1. SiH2I2* → SiH2I* + I* on the Si-terminated Mo3Si(110) surface with 3.7 PF3/nm² preadsorbed, slab cell with a surface area of 1.35 nm²: harmonic transition-state theory on optB88-vdW//rev-vdW-DF2 (remark: the same calculation in rev-vdW-DF2 missed its lab check on clean surfaces' barriers; the layer rearranges into a higher form than its reference, and a lower one may exist; only an estimate, as no saddle converged) log10 of the forward rate constant in s⁻¹ (200 °C) 11.8, log10 of the forward rate constant in s⁻¹ (300 °C) 11.9, log10 of the forward rate constant in s⁻¹ (400 °C) 11.9, log10 of the backward rate constant in s⁻¹ (300 °C, per site at unit coverages) 6.8, log10 of the reaction probability per collision from the gas (300 °C, if the layer doesn't block it) 0.0
2. interface model of orthorhombic Hf0.5Zr0.5O2(100) on a-SiO2, Si atom (bonded to 3 O at 1.53 to 1.56 Å; 2.0 Å from the defect's centre; 5.8 Å into the amorphous SiO2 from the interface) at an O vacancy (charge +2; 5.8 Å into the amorphous SiO2 from the interface) in a stack: HSE06 (remark: one small model of the interface; the alloy is an ordered stand-in) intrinsic-atomic-orbital (IAO) charge of Si (ground state) 1.91 e
3. gaseous V(OH)(OEt)3, name: triethoxo(hydroxo)vanadium: r2SCAN-D4//ωB97X-D3(BJ) (remark: not checked against measurements) vertical ionization energy 6.93 eV, adiabatic ionization energy 6.35 eV, vertical electron affinity 0.19 eV, adiabatic electron affinity 0.90 eV, anion vertical detachment energy 1.48 eV
4. P-doped GaAs (F-43m, 6.9×10²⁰ cm⁻³, 3.12% of As sites substituted), neutral dopants on a regular lattice, r2SCAN cell of the dopant-free crystal, SOC off: r2SCAN (remark: not checked against measurements) dopant scattering potential for electrons (rms matrix element times cell volume, between states 0.96 Å⁻¹ apart and 0.42 eV from the band edge) 12 eV Å³